Formula; Symmetry; System; Method; Remark; Result; measured
In2AsP; P3m1; (11-20) surface, 4.2 Å film; LDA; -; surface energy 0.56 J/m2; -
monoclinic ordered SnS₁.₄Se₀.₆; Cm; 2D sheet, 2 ML; PBE+D3(BJ); doubtful; ionization potential 6.24 eV; -
4H-SnS2; P63mc; sheet, 4 layers; r2SCAN+rVV10; -; ionization potential 6.92 eV; SnS2 (P-3m1): ionisation energy 6.54 eV
monoclinic In₃GaTe₂Se₂; C2; -; PET-MAD-S 1.6 (machine-learned potential); -; volume 30.4 Å³/atom; -